First-principles data

r2SCAN gives Sc2InY2N5 [Immm] a theoretical smallest direct gap of 1.140 eV. r²SCAN+rVV10 predicts that Li2H2OTe [Pm] has a theoretical smallest direct gap of 0.968 eV. PBE predicts that lithium tetrafluoroaluminate [R-3m] has a theoretical smallest direct gap of 6.806 eV. PBEsol gives In3P2As [Cc] (uniaxial strain ∥ [001]: +0.5%) a theoretical smallest direct gap of 0.212 eV.